1. perovskite SrTiO₃/BaTiO₃ (110) superlattice, repeating sequence of 3 then 1 cation planes, unstressed cell: r²SCAN+rVV10 (remark: not checked against measurements) ΔE vs. 0.75 SrTiO₃ (perovskite) + 0.25 BaTiO₃ (perovskite) 19.0 meV per formula unit